DFT results

ordered NbI$_{2.5}$Cl$_{0.5}$ (Pmmn) (no spin) was studied in r2SCAN+D4, where its formation energy equals -0.73 eV per atom.